First-principles data

Calculations on Zn₃AsI₃ (space group Pmm2, No. 25) with r2SCAN+rVV10, without spin-orbit coupling yield an electron effective mass of 0.20 m_e. Calculations on GaSiPN₄ (space group R3̄, No. 148) with r2SCAN yield a magnetic moment of 0.0 μB/atom. With r2SCAN, we obtain for AlSiP (space group P3m1) an electronic permittivity by r2SCAN of 8.91. With r2SCAN+U, we obtain for La₂TiVO₆ (space group P2₁/c, No. 14) a magnetic moment of 0.0 μB/atom. With PBEsol, we obtain for LiThRh₂ (space group P4/mmm, No. 123) a magnetic moment of 0.0 μB/atom. With r2SCAN+DMFT at 600 K with no U on the anions, paramagnetic, from the conductivity under 0.5 eV, we obtain for Ni₃Ga₂SbO₈ (space group R3̄m, No. 166) (double counting: following, bands: r2scan, kelvin: 600, wavelength: 5000) a plasma energy of the conductivity under 0.5 eV by DMFT of 2.17 eV. With r2SCAN+rVV10, with independent particles, we obtain for Hg₂Zn₅Se₅ (space group Pm, No. 6) (gap: HSE06) a thickness for an optical density of 3 at 193 nm of 50 nm, a film's refractive index n at 193 nm of 1.82 and a film's extinction coefficient k at 193 nm of 2.12. With isotropic Eliashberg theory in r2SCAN, we obtain for Nb2MoAl (space group P42/mmc) (spin-orbit: if heavy) a superconducting temperature by isotropic Eliashberg theory in r2SCAN, with any correction for spin-orbit coupling of 16.3 K. Calculations on ZnWN₂ (space group P6̄m2, No. 187) (NM calculation) with HSE06 yield a formation energy of -0.3 eV/atom. Calculations on Ag₃Sn₂Ge₃P₆ (space group I4̄3m, No. 217) (temperature: 900, bands: hse06, carriers: electrons, doping: 19) with AMSET without the carriers' screening of phonons (r2SCAN's bands fitted to HSE06's, with spin-orbit coupling) yield a Seebeck coefficient with 10¹⁹ electrons per cm³ at 900 K by AMSET of -243 μV/K. Calculations on K₄Ca₃LaMn₈Sn₄Sb₄ (space group P4mm, No. 99) with r2SCAN yield a volume of 27 Å³/atom. Calculations on nickel trifluoride (space group Fd3̄m, No. 227) with r2SCAN yield a density of 3.24 g/cm³, an energy above competing phases of 31 meV/atom, a cohesive energy of 3.74 eV/atom and a states at Fermi level of 0.09 per eV per atom. Experimentally, PbO (phase not stated) has a bulk modulus of 23.1 GPa. With r2SCAN, we obtain for lead(II) oxide (space group R3, No. 146) a bulk modulus of 21 GPa. With the Boltzmann equation for a metal (r2SCAN, scaled by Ziman's formula, with PBEsol's spin-orbit correction), we obtain for Ta₃B₂ (space group Cmmm, No. 65) (spin-orbit: if heavy) a phonon-limited resistivity at 77 K by Ziman's formula in r2SCAN, with any correction for spin-orbit coupling of 1.38 μΩ cm. With r2SCAN, we obtain for TaMn₁₁Ga₃Sn (space group Pm3̄m, No. 221) a formation energy of -0.1 eV/atom. Experiment gives In0.5Ga0.5As (alloy, F-43m) a thermal conductivity of 0.05 W/(cm K), or 5 W/(m K) (polycrystal, lattice part, minimum of the alloy series). With r2SCAN+rVV10, we obtain for CuAu-I ordered InGaAs₂ (temperature: 300) a lattice thermal conductivity in its best direction at 300 K by the Boltzmann equation in r2SCAN of 21.39 W/(m K), a mean lattice thermal conductivity with one isotope of each element at 300 K by the Boltzmann equation in r2SCAN of 20.57 W/(m K), a share of the heat-carrying phonons' scattering that is by four-phonon collisions at 300 K by the Boltzmann equation in r2SCAN of 12.8 %, a free path beyond which half of the heat is carried at 300 K by the Boltzmann equation in r2SCAN of 218.2 nm, a lattice thermal conductivity along a at 300 K by the Boltzmann equation in r2SCAN of 21.39 W/(m K) and a lattice thermal conductivity along b at 300 K by the Boltzmann equation in r2SCAN of 21.39 W/(m K). With r2SCAN+rVV10, we obtain for InV₃O₉ (space group C2/m, No. 12) a formation energy of -2.4 eV/atom. With r2SCAN, we obtain for the (01-12) surface of CuMgS2 (space group R3m) a surface energy of 0.5 J/m2. With r2SCAN, we obtain for VFeRuAl (space group F4̄3m, No. 216) a shear modulus of 144 GPa and a Young's modulus of 362 GPa. Calculations on the (112̄0) face of Sr₂AlRhO₆ (space group P6₃mc, No. 186) with r2SCAN yield a work function of 5.6 eV. With r2SCAN, we obtain for Be₂NiO₃ (space group P4̄m2, No. 115) a formation energy of -2.3 eV/atom. With r2SCANh, we obtain for CaAu2O4 (space group I41/a) a static dielectric constant of 10. Calculations on Na₄NiPtO₄ (space group Pmmm, No. 47) with r2SCAN yield a density of 5.30 g/cm³, an energy above competing phases of 28 meV/atom and a cohesive energy of 3.89 eV/atom. Calculations on the (101) face of Bi₂O₂(SO₄) (space group C2/c, No. 15) with r2SCAN yield a surface energy of 0.5 J/m2. Calculations on SrNb₂O₄ (space group Pbcm, No. 57) with phonons at Γ and the response to a field (r2SCAN) yield a static permittivity, as AMSET was given it of 11.7 and a polar phonon's effective energy of 45 meV. With HSE06, we obtain for CuGe₂O₅ (space group Pmc2₁, No. 26) a magnetic moment of 0.0 μB/atom. Calculations on Mg3Si2Te6 (space group R-3) with r2SCAN+rVV10 yield a volume of 29 Å³/atom. With HSE06, we obtain for HfSn(BO3)2 (space group P-1) a calculated least direct gap of 5.07 eV and a calculated band gap with spin-orbit coupling of 4.99 eV. Calculations on AlTi₄N₅ (space group I4/mmm, No. 139) with r2SCAN yield a volume of 9 Å³/atom. Calculations on Ti3NiPd2O (space group Fd-3m) with r2SCAN yield a magnetic moment of 0.0 μB/atom. With G0W0 from r2SCAN, we obtain for CsKHgGe (space group Pbcm) an electrons' onset of fast impact ionisation by G0W0 of 2.5 eV, a calculated band gap by G0W0, as the ionisation rates use it of 0.80 eV, a holes' onset of fast impact ionisation by G0W0 of 1.4 eV and a lifetime of electrons 15 eV above the conduction bottom by G0W0 of 0.45 fs. With r2SCAN, we obtain for calcite-type aluminum orthoborate a density of 3.61 g/cm³, an energy above competing phases of 2 meV/atom and a cohesive energy of 6.60 eV/atom.